First-principles data

Compound  System  Method  Cl-C-I angle [degrees]
gaseous CClBr2I  name: dibromochloroiodomethane  ωB97X-D3(BJ)  110